Calculated properties

tetragonal ZrScN2 [P4/mmm, #123]
functional: DFT (r2SCAN)
remark: metallic, and in good metals electrons carry most of the heat
Wiedemann–Franz electronic thermal conductivity at 300 K: 68.00 W m⁻¹ K⁻¹
Debye sound velocity: 6.13 km s⁻¹
max. P-wave velocity V_P over all directions: 9.34 km s⁻¹
lowest elastic wave velocity along any direction: 5.37 km s⁻¹
polycrystalline acoustic impedance: 53.0 MRayl
κ_min (Cahill, 300 K): 1.52 W m⁻¹ K⁻¹